Computed values

We ran DFT-r2SCAN on tetragonal Al₅Fe [I4/mcm] and found that its DOS near E_F (about ±0.4 eV) is 0.572 states/eV per atom.
When a neutral Sb vacancy (VSb) (8-fold site) in hexagonal ZrLa₃Sb₅ [P6₃/mcm] (36-atom cell) is calculated with DFT-PBEsol, the DOS near E_F (about ±0.4 eV) is 0.394 states/eV per atom.
When Ti substituting for Al (TiAl) in D0c AlPt₃ (1 in 8) is calculated with DFT-r2SCAN, the DOS near E_F (about ±0.4 eV) is 0.500 states/eV per atom.
We ran DFT-r2SCAN on a neutral Ge vacancy (VGe) in hexagonal PtTi₆Ge₂ [P6̄2m] (27-atom cell) and found that its DOS near E_F (about ±0.4 eV) is 1.040 states/eV per atom.
When a neutral Zr vacancy (VZr) (site 2 of 2) in monoclinic ordered Hf₀.₆Zr₀.₄N [Cm] (30-atom cell) is calculated with DFT-r2SCAN, the DOS near E_F (about ±0.4 eV) is 0.282 states/eV per atom.
When tetragonal AlZn₄Cu₄ [I4/mmm] is calculated with DFT (LDA), the DOS near E_F (about ±0.4 eV) is 0.239 states/eV per atom.
When Pb substituting for Ag (PbAg) in tetragonal Ag₄LaMg₈ [I4/mmm] (12.5% Pb) is calculated with DFT-r2SCAN, the DOS near E_F (about ±0.4 eV) is 0.440 states/eV per atom.
When orthorhombic Ni₃Pd₂GeSi₃ [Amm2] is calculated with DFT-PBEsol, the DOS near E_F (about ±0.4 eV) is 0.356 states/eV per atom.